DFT results

saddle point for the gas-phase IrF6 + PH3 → Ir(PH2)F5 + HF protonolysis reaction, quartet path, step 1 of 2 by ωB97X-D3(BJ) => scissile Ir–F bond distance 2.09 Å, Mayer bond index of the Ir-F bond that the reaction cleaves 0.36, scissile H–P bond distance 1.93 Å, Mayer bond index of the H-P bond that the reaction cleaves 0.31, d(Ir–P) for the bond formed by the reaction 4.00 Å, Ir-P MBO (bond formed on reaction) 0.00